Crystal	Space group	Theory	Remark	Mixing enthalpy with respect to Fm-3m ZrN and Fm-3m HfN [meV atom⁻¹]
ordered Hf0.5Zr0.5N	No. 123	LAK	doubtful: it includes the strain energy of another functional's geometry	3.955